Li₄Pb₂S₅O [Cm]
functional: GGA-PBEsol
formation energy per atom: -0.80 eV atom⁻¹